Q: What does transition-state theory on optB88-vdW//r2SCAN+rVV10 (no better than guessing on published processes) give for the initial uptake of tris(acetylacetonato)ruthenium with no inhibitor on bare Ru(0001) surface relative to amorphous HfO₂ with 6.7 OH nm⁻² (precursor supplied at 10 Pa) (remark: r2SCAN+rVV10 missed its lab check on sticking probabilities; first steps on ideal surfaces, not a film's selectivity; one patch of a glass that a learned potential made; the limits are for a further step that takes 1 s or no time; this approach missed its lab check on selectivity; uptake on Ru(0001) may be too high)?
A: The lower limit of log10 of the uptake rate on Ru(0001) over that on HfO2 (150 °C) is 0.0 and the upper limit of log10 of the uptake rate on Ru(0001) over that on HfO2 (150 °C) is 4.9.